Calculated properties

gas-phase reaction Ti(CH3CH(CH3)O)4 → Ti(CH3CH(CH3)O)3 + CH3CH(CH3)O
functional: a collision-limit estimate on ωB97M(2)//PBE0-D3(BJ) with Lindemann falloff
remark: not checked against measurements
log10 of an upper bound on the rate constant in s⁻¹ at 300 °C, in 100 Pa of N2: -15.1

gas-phase reaction AlBr3(PMe3) → AlBr3 + PMe3
functional: CCSD(T)//PBE0-D3(BJ)
bond dissociation enthalpy at 298 K: 150.0 kJ mol⁻¹

3-atom Cu cluster on bare Si0.5Ge0.5(100), with buckled dimers (p(2×2)), unreacted with the surface
functional: DFT-PBEsol
remark: the same calculation in r2SCAN+rVV10 missed its lab check; may include a change of the surface itself; an atom lies within the surface
energy of the heaped or upright form less the flat-lying form: -0.03 eV

amorphous In-Ga-Zn oxide (In:Ga:Zn = 1:3:2), Ga atom (neighbours O at 1.83, 1.85, 1.85 and 1.88 Å; nearest metal Ga at 2.81 Å; 2.61 Å from the defect) at interstitial H (charge 0; as H on metal; nearest metals Zn at 1.8 Å, Ga at 2.4 Å, Ga at 2.6 Å, Ga at 3.1 Å and Ga at 3.3 Å)
functional: DFT-r2SCAN
remark: a learned potential made the glass; this form is never the stable one in HSE06
s contribution to the local spin moment in the PAW sphere: -0.001 electrons
p-electron spin moment of the atom within its PAW sphere: -0.002 electrons
local d spin magnetization in the PAW sphere: 0.000 electrons

diamond-cubic Ge, interstitial Al (Al_i)
functional: HSE06 + a hydrogenic model with r2SCAN's band mass
remark: an unsure finite-size correction; a lower state may be missing; spin-orbit coupling matters here, and is left out; too shallow, from the light mass at Γ; this method missed its lab check
transition level ε(+/0) measured from the VBM: 0.76 eV
transition level ε(+/0) measured down from the CBM: 0.00 eV

antipolar ZrO2 (orthorhombic, Pbca, No. 61) with cation-site occupancies of 3.12% La and 3.12% Al and a compensating O-site vacancy fraction of 1.56%, fully relaxed Zr30LaAlO63 supercell, one special quasi-random structure
functional: r2SCAN+rVV10
effective CN of O: 3.3
average bond length of O: 2.138 Å

ferroelectric LiNbO3 (R3c), W on Nb's site, with the pure elements as reservoirs
functional: r2SCAN with HSE06 band edges
remark: not checked against measurements
defect formation energy at mid-gap: 1.10 eV
thermodynamically stable charge state at E_F = E_VBM + E_g/2: 1 e

an isolated pair of neutral Kr and Lu atoms, lowest electronic state found, relative to the separate atoms
functional: scalar-relativistic r2SCAN
remark: not checked against measurements
V(r = 1.4 Å): 43.87 eV
V(r = 1.5 Å): 30.39 eV
V(r = 1.6 Å): 21.18 eV
V(r = 1.8 Å): 10.38 eV
V(r = 2 Å): 5.139 eV
V(r = 2.2 Å): 2.603 eV

bare CoSi2(111), ending in a Si-Co-Si trilayer, surface Si atom (bonded to 3 Co and 2 Si, and to Cl of the adsorbate; level with the adsorbate-free surface's top heavy atom) beside reacted GeCl4 (split into Cl3Ge (on Co and Si) and Cl (on Co and Si)), coverage 0.91 per nm²
functional: r2SCAN+rVV10
remark: other products may be lower
Si-Co bond length (min): 2.25 Å
maximum bond distance r_max(Si–Co): 2.30 Å
minimum Si–Si bond length: 2.53 Å
longest Si–Si bond length: 2.58 Å
Si(surface)-Cl(adsorbate) bond distance: 2.22 Å

W substituting for Ru at the Σ3 (111)[1-10] symmetric tilt grain boundary in RuAl with the CsCl structure, area per solute atom of 0.62 nm²
functional: RPBE
remark: not checked against measurements; the fracture surfaces are metastable
change in Griffith work of interfacial separation per solute atom (Rice-Wang, negative if embrittling), solute at the energetically preferred site on either fracture surface: -1.15 eV

the gas-phase dissociation S(NH2)2⁺ → H2NS + NH2⁺
functional: ωB97M-V//ωB97X-D3(BJ)
remark: not checked against measurements
E_diss at 0 K: 5.63 eV

beta-Si3N4, Si antisite on the N site (Si_N), charge +2, spin 1/2, on the N site with 3 Si at a mean 1.73 Å, about C1 symmetry, nucleus: Si with 3 N at 1.70 to 1.72 Å and 1 Si at 2.22 Å, 2.22 Å from the atom with the most spin
functional: DD-PBE0 on HSE06 geometries
remark: the isotropic part lacks core polarization
isotropic HFCC of ²⁹Si: -19.9 MHz
axial spin-dipolar term b of the ²⁹Si A-tensor (A∥ = a_iso + 2b): -5.19 MHz

reaction Nb(Cp)* → Nb(cyclo[CCHCHCHCH])* + H* on Si-terminated NbSi2(10-12)
functional: harmonic transition-state theory on rev-vdW-DF2
remark: this method missed its lab check on barriers; the barrier may be too low, as DFT didn't follow the whole path
log10 of the forward rate constant in s⁻¹ at 200 °C: -2.4
log10 of the forward rate constant in s⁻¹ at 300 °C: 0.1
log10 of the forward rate constant in s⁻¹ at 400 °C: 2.0
base-10 logarithm of the per-site reverse rate constant in s⁻¹ at 300 °C and unit coverages: 1.5

hydroxylated α-cristobalite SiO2(101) (single silanols, 4.9 OH/nm²), band of the bend of OH bonded to Si (the lower in wavenumber of 2 such; one mode per cell) at the reacting site before the step O-H* + Hf(OMe)4 → O-Hf(OMe)3* + MeOH, cell area 1.6 nm²
functional: r2SCAN+rVV10
remark: not checked against measurements
integrated IR absorption intensity per cell, polarised along the surface normal: 3.0 km/mol

the gas-phase oxidative addition Ru(CH2CHCHCH2)(CO)2 + SiH2Cl2 → RuH(CH2CHCHCH2)(SiHCl2)(CO)2
functional: ωB97X-D3(BJ)
ΔS_TS (298 K, 1 bar, singlet, step 2 of 2, vs. separated reactants): -182.6 J/(mol K)
zero-point vibrational energy (ZPVE) of the transition state relative to the separated reactants for singlet step 2 of 2: 0.2 kJ mol⁻¹

alpha-Co, In substitutional (In_Co)
functional: RPBE
remark: this method missed its lab check
defect relaxation volume: 9.3 Å^3
dE_f/dε for biaxial strain in the (001) plane, tension positive: -153 meV/%
dE_f/dε (uniaxial stress ∥ [100], tensile ε > 0): -43 meV/%

Ta2N (P-31m), Ag on N's site, the lowest of the inequivalent sites, rich limits set by the pure elements or spontaneous vacancies, ignoring other compounds
functional: DFT-r2SCAN
remark: not checked against measurements
defect formation energy of dissolved Ag, Ta-rich chemical potentials, bulk Ag reference: 6.55 eV
defect formation energy of dissolved Ag, N-rich chemical potentials, bulk Ag reference: 9.63 eV

amorphous TiO2 with 4.1 OH per nm², reaction O-H* + Ru(tmm)(CO)3 → O-Ru(CO)3(tmm·H)* (Ru(tmm)(CO)3 = tricarbonyl(trimethylenemethane)ruthenium) at a full inhibitor layer of aniline (bound by aniline + OH* → C6H6N* + H2O; 2.7 per nm²), 1.46 nm² cell, gas at 10 Pa
functional: transition-state theory on optB88-vdW//r2SCAN+rVV10
remark: not checked against measurements; an unconfirmed saddle; one patch of a glass that a learned potential made; other bonds change too; with estimated vibrations
log10 of the rate constant of the reverse reaction in s⁻¹ at 250 °C: -4.5

a-InGaZnO4 at a low density of 4.75 g/cm³, Ga atom (bonded to 4 O; 2.37 Å from the defect) at interstitial H (charge -1; as a hydroxyl; nearest metals Ga at 2.4 Å, Zn at 2.7 Å, In at 2.7 Å, In at 2.9 Å and Ga at 2.9 Å)
functional: HSE06 on r2SCAN geometries
remark: such values missed their lab check; a learned potential made the glass; it may ionize in a larger cell; metals trap two of the electrons, and in HSE06 such forms are almost never as stable as charge +1
⁷¹Ga QCC (C_Q): -14.0 MHz

amorphous HfO2 on amorphous Al2O3, Al atom (bonded to 4 O at 1.69 to 1.83 Å; 5.2 Å into the amorphous Al2O3 from the interface) in a stack
functional: DFT-HSE06
remark: one small model of the interface
q_Al (IAO, ground state): 1.34 e

amorphous oxide with a metal composition of In:Ga:Zn = 3:1:2, O atom (bonded to 1 In and 3 Zn at 1.95 to 2.09 Å), sample 2, generated by quenching, no defect introduced
functional: LAK on r2SCAN geometries
remark: such values missed their lab check; a learned potential made the glass
NQCC C_Q for ¹⁷O: 3.09 MHz

antipolar orthorhombic (Pbca) HfO2 doped with 18.8 cat.% Ga, charge-compensated by oxygen vacancies on 4.69% of the O sites, fully relaxed Hf26Ga6O61 supercell, one special quasi-random structure
functional: DFT-PBEsol
remark: not checked against measurements
energy referenced to the polar Pca21 structure: -7.8 meV per formula unit

aqueous conversion of [In(C3H4N2)(H2O)5]³⁺ (octahedral, singlet, ligand bound by 1 ring N, protonated at ring N) to [In(C3H4N2)(H2O)6]³⁺ (pentagonal bipyramidal, singlet, ligand bound by 1 ring N, protonated at ring N), balanced by liquid water; ligand, in any protonation state: pyrazole
functional: ωB97M-V/SMD//B3LYP-D4 with no outer waters
remark: not checked against measurements; a structure keeps a stray imaginary mode
standard-state Gibbs free energy change (25 °C): 17.2 kJ mol⁻¹

gas-phase formation of CH3N(CH3)SiH2SiCl3 and H2 from SiH3N(CH3)2 and SiHCl3 by silylation
functional: CCSD(T)//ωB97X-D3(BJ)
remark: not checked against measurements
heat of reaction ΔH at 298 K: 5.8 kJ mol⁻¹

clean Mo(110) surface, Mo(CO)6 adsorbed on a full inhibitor layer of bis(dimethylamino)dimethylsilane (bound by SiMe2(NMe2)2 → SiC6H17N2* + ½ H2; 2.0 per nm²), 1.54 nm² supercell
functional: transition-state theory on rev-vdW-DF2//r2SCAN+rVV10
remark: not checked against measurements; with estimated vibrations
log10 of the rate coefficient for molecular desorption in s⁻¹ at 150 °C: 12.5

the aqueous oxidation of the Si-Ge bond of SiH(GeH3)(OH)-GeH3 (a cluster model of SiGe) by peracetic acid, 3 further explicit waters, etchant at 1 mol/L, multistep oxidation
functional: PBE0-D3(BJ)/SMD//B3LYP-D4
remark: this method missed its lab check; the change with temperature is unreliable; ωB97M-V's barriers for Ge and SiGe are far above those from measured etch rates
log10 of the reaction rate per bond in 1/s from the Eyring equation at 80 °C with 1 M etchant: 0.7

hydroxylated monoclinic ZrO2(-111), with 4.5 bridging OH per nm², Hf(NO3)4 adsorbed, 1.33 nm² cell
functional: r2SCAN+rVV10
remark: includes a rearrangement of the surface; the adsorbed molecule has a nearly broken bond
shortest adsorbate–surface Hf–O distance (Hf of the adsorbate, O of the surface): 2.09 Å
shortest adsorbate–surface O–Zr distance (O of the adsorbate, Zr of the surface): 2.30 Å
shortest adsorbate–surface O–H distance (O of the adsorbate, H of the surface): 1.79 Å
adsorption-induced elongation of the molecule's longest-stretched Hf-O bond: 63 %
net QTAIM (Bader) charge of the adsorbed species: -0.28 e

amorphous oxide with a metal composition of In:Ga:Zn = 3:1:1, In atom (neighbours O at 2.04, 2.22, 2.23, 2.32 and 2.43 Å; H at 1.80 Å; nearest metal Ga at 2.93 Å; 1.8 Å from the defect) at an O vacancy holding one H (charge +1; as H on metal; the missing O was bonded to 2 In and 1 Zn; nearest metals In at 1.8 Å, Zn at 1.9 Å, In at 2.1 Å, In at 3.3 Å and Zn at 3.4 Å)
functional: HSE06 ΔSCF on r2SCAN geometries
remark: not checked against measurements; a learned potential made the glass; includes a lasting rearrangement of the glass; without the cell's charged background, about 0.2 eV higher per unit of positive charge
ΔBE(In 3d) relative to the In mean in the defect-free film: 0.12 eV

gaseous BCl2I, name: dichloroiodoborane
functional: CCSD(T)//ωB97X-D3(BJ)
ionization energy without geometry relaxation: 10.00 eV
AIE: 9.77 eV

B in place of one Rh atom 2.2 Å below the Rh(111) surface, B relaxes off the site
functional: rev-vdW-DF2
remark: this method missed its lab check on pure metals
substitution energy of B for Rh (B referenced to gas-phase BH3 minus 3/2 H2, Rh to solid Rh): -0.30 eV
E_seg (vs. equivalent site 4.3 Å deep, negative when this site is preferred): -0.54 eV

random zinc-blende Zn0.833Be0.167Se alloy
functional: DFT-r2SCAN
a-axis lattice parameter: 5.582 Å
average Be-Se nearest-neighbor distance: 2.276 Å
average Se-Zn nearest-neighbor distance: 2.448 Å

NHCH2CH2N* → NCH2CH2N* + H* on Al/Ni-terminated NiAl(110)
functional: harmonic transition-state theory on optB88-vdW//rev-vdW-DF2
remark: the same calculation in rev-vdW-DF2 missed its lab check on barriers
log10 of the forward rate constant in s⁻¹ at 200 °C: 3.9
log10 of the forward rate constant in s⁻¹ at 300 °C: 5.6
log10 of the forward rate constant in s⁻¹ at 400 °C: 6.8
base-10 logarithm of the per-site reverse rate constant in s⁻¹ at 300 °C and unit coverages: 3.9